Simulation summary

A 2D slab of ZrTi₂SnS₈ was studied in PBEsol, where its EA equals 5.84 eV.
A 2D slab of ordered ZrSe₁.₅S₀.₅ was studied in PBE, where its EA equals 5.21 eV.
Within PBE, a 2D slab of antimony oxybromide is found to have an EA of 4.63 eV.
Within RPBE, a 2D slab of ordered MoS₀.₅Se₁.₅ (uniaxial Δa/a0 = +2%, with a the shortest lattice vector) (remark: doubtful) is found to have an EA of 3.90 eV.